## monoclinic YScZr₂P₄ [No. 10]
r2SCAN meta-GGA results
elastic constant (C11): 213 GPa
elastic constant (C12): 58.2 GPa
elastic constant (C13): 80.7 GPa
elastic constant (C22): 214 GPa
elastic constant (C23): 80.7 GPa
elastic constant (C33): 191 GPa

## tetragonal Rb₃Mg₂I₂Br₅ [No. 139]
r2SCAN shifted to the HSE06 gap + spin-orbit coupling results
refractive index at long wavelengths: 1.80
electronic permittivity: 3.24
refractive index at 589 nm: 1.84
birefringence at long wavelengths: 0.021
birefringence at 589 nm: 0.026
Abbe number: 30

## HfCoGa5 [P4/mmm]
r2SCAN meta-GGA results
plasma frequency: 5.26 eV
rms Fermi velocity: 7.43 ×10⁵ m/s
resistivity times mean free path: 13.7 ×10⁻¹⁶ Ω m²
lowest plasma frequency: 3.28 eV
highest plasma frequency: 6.01 eV
resistivity times mean free path along best axis: 10.7 ×10⁻¹⁶ Ω m²

## orthorhombic Bi₂TiO₅ [No. 63]
r2SCAN meta-GGA results
mean Bader charge (Bi): 1.94 e
mean Bader charge (Ti): 2.31 e
mean Bader charge (O): -1.24 e

## tetragonal Cu₂Ag₅ [No. 139]
r2SCAN meta-GGA results
colour CIELAB (L*): 93
colour CIELAB (a*): 3
colour CIELAB (b*): 15
colour CIELAB (C*): 15

## orthorhombic SrAs [No. 61]
r2SCAN+rVV10 shifted to the HSE06 gap results
refractive index at 589 nm (along a): 3.93
refractive index at 589 nm (along b): 3.04
refractive index at 589 nm (along c): 4.12

## rhombohedral Sc₄MgRh₂Ga [No. 166]
r2SCAN meta-GGA results
states at the Fermi level: 0.54 per eV per atom

## MnPd4PtAs [P4/mmm]
r2SCAN meta-GGA results
electrons per atom (filled shells, Mn 3d): 5.4
band centre from the Fermi level (filled shells, Mn 3d): -2.89 eV
electrons per atom (filled shells, Pd 4d): 9.2
band centre from the Fermi level (filled shells, Pd 4d): -2.99 eV
electrons per atom (filled shells, Pt 5d): 9.2
band centre from the Fermi level (filled shells, Pt 5d): -2.74 eV

## Ti2RuPt [Cmcm]
r2SCAN meta-GGA results
interband ε2 (0.5 eV): 29
interband ε2 (0.75 eV): 31
interband ε2 (1 eV): 36
interband ε2 (1.25 eV): 42
interband ε2 (1.5 eV): 36
interband ε2 (2 eV): 24

## triclinic Sr₃Si₂B₆O₁₆ [No. 2]
r2SCAN meta-GGA results
gap slope with pressure: 81.9 meV/GPa
calculated gap slope with log volume: -7.55 eV
calculated least direct gap slope with log volume: -7.47 eV
hydrostatic bulk modulus: 92.1 GPa

## tetragonal IrCu₂Zn [No. 123]
r2SCAN meta-GGA results
interband ε2 (3 eV): 14
interband ε2 (5 eV): 6.5

## hexagonal Mg₇Cu [No. 187]
r2SCAN meta-GGA results
nearest neighbours (Mg–Mg): 2.98 Å
nearest neighbours (Mg–Cu): 3.02 Å